Calculated properties

Crystal; Space group; Case; Theory; Remark; Result
amorphous In-Zn mixed oxide with a molar In-to-Zn ratio of 1:2; -; "O atom (bonded to 2 In and 2 Zn; 3.30 Å from the defect) at an O vacancy (charge 0; the missing O was bonded to 1 In and 2 Zn; nearest metals Zn at 1.6 Å, Zn at 1.6 Å, In at 1.9 Å, Zn at 3.3 Å and Zn at 3.4 Å)"; DFT (r2SCAN); "not checked against measurements; a learned potential made the glass; with the core hole its sign may differ"; "initial-state O 1s binding energy relative to the average for oxygen in the defect-free film 0.33 eV; O 1s binding energy shift in the initial-state approximation, relative to the same atom without the defect 0.01 eV"
gas-phase reaction Hf(MeCp)2(CH3)2 + SiF(OH)(OSiH3)2 → Hf(OSiF(OSiH3)2)(MeCp)(CH3)2 + MeCpH; -; "second reactant: a molecular model of a silanol beside a fluoride; surface modeled: silica; MeCpH: 1-methylcyclopentadiene"; r2SCAN-D4//ωB97X-D3(BJ); "not checked against measurements; part of the path wasn't followed, so the barrier may be higher"; activation enthalpy ΔH‡ at 298 K for the singlet pathway from isolated reactants 33.4 kJ mol⁻¹
bimolecular gas-phase exchange WO(CH₃)₃F + Al(CH₃)₃ → WO(CH₃)₄ + Al(CH₃)₂F; -; -; transition-state theory with Eckart tunneling on PW6B95-D3(BJ)//ωB97X-D3(BJ); "not checked against measurements; a lower saddle may exist; overstated, as the saddle lies below the reactants"; "common logarithm of the high-pressure limiting rate coefficient in cm³ molecule⁻¹ s⁻¹ at 100 °C -13.2; common logarithm of the high-pressure limiting rate coefficient in cm³ molecule⁻¹ s⁻¹ at 200 °C -13.6; common logarithm of the high-pressure limiting rate coefficient in cm³ molecule⁻¹ s⁻¹ at 300 °C -13.9; common logarithm of the high-pressure limiting rate coefficient in cm³ molecule⁻¹ s⁻¹ at 400 °C -14.0"
an O vacancy in amorphous SnO2; -; mean over sites; HISS; "a learned potential made the glass; not checked against measurements"; lowest single-hop migration barrier of the vacancy in charge state +2 0.83 eV
cubic Y2O3; Ia-3; Ti on Y's site, on the Y site with 6 O neighbours at a mean 2.28 Å, net spin 1 μB at charge 0 and 2 μB at charge -1; DD-r2SCAN; such values missed their lab check; "reorganisation energy λ for q = 0, starting at the q = -1 equilibrium geometry 1.38 eV; S (q = 0, from the q = -1 geometry) 23; accepting-mode phonon energy ħΩ for charge state 0, along the 0/-1 configuration coordinate 57 meV; reorganisation energy λ for q = -1, starting at the q = 0 equilibrium geometry 1.27 eV; S (q = -1, from the q = 0 geometry) 24; accepting-mode phonon energy ħΩ for charge state -1, along the 0/-1 configuration coordinate 49 meV"
the aqueous cleavage of the Sn-N bond of SnF3-NHSn(OH)3 (a cluster model of the oxidised surface of a nitride of Sn) by F⁻; -; 3 further explicit waters, etchant at 1 mol/L, a path on which the metal first binds the new group; PBE0-D3(BJ)/SMD//B3LYP-D4; "this method missed its lab check; includes the metal's uptake of water; the metal may hold too few waters; forms with a further bridge, which can be much lower, were left out"; "G(reactant complex) − G(separated reactants) at 25 °C -151.0 kJ mol⁻¹; free energy of the Sn–F bond-forming transition state TS1 relative to the isolated reactants at 25 °C -113.9 kJ mol⁻¹; G(intermediate) − G(separated reactants) at 25 °C (bond intact, new non-aqua ligand on the metal) -188.9 kJ mol⁻¹; free energy of the second transition state with respect to the isolated reactants, Sn–O bond making and Sn–N bond breaking, 25 °C -77.4 kJ mol⁻¹; product-complex free energy at 25 °C, referenced to the free reactants -187.9 kJ mol⁻¹"
α-cristobalite SiO₂(101) at a hydroxyl coverage of 4.9 nm⁻² (one OH per silanol Si); -; reaction O-H* + BCl3 + H2O → O-BCl2* + HCl + H2O (first ligand exchange), cell area 1.63 nm²; HSE06-D3(BJ)//r2SCAN+rVV10; -; "computed energy gap of the unreacted thin slab including surface states 7.75 eV; highest occupied level of the slab relative to the vacuum level before the reaction -9.19 eV; E_LUMO − E_vac of the slab before reaction -1.44 eV; computed HOMO–LUMO gap of the thin slab after reaction (including surface states, any gaseous by-product removed) 7.54 eV; E_HOMO (slab, vs. vacuum, after reaction, any gas product removed) -9.03 eV; vacuum-referenced LUMO level of the slab after the step and desorption of any gaseous product -1.49 eV"
amorphous ZnSnO3; -; reaction Sn-O + H2O → Sn-OH + H-O of one molecule with one Sn-O bond, at one 2.15 Å bond picked for a low transition state, with the attacked Sn bonded to 6 O, and the leaving O to 2 Sn and 1 Zn at angles of 102° and 103° to the bond, with the molecule beside it, before it reacts; r2SCAN+rVV10; "a learned potential made the glass; other bonds change too"; "partial charge of the attacked tin from Bader analysis 2.56 e; Bader charge q(O) of the leaving atom -1.28 e; Bader charge on the O atom of the molecule -1.35 e; net atomic charge of the transferred H from Bader analysis 0.67 e"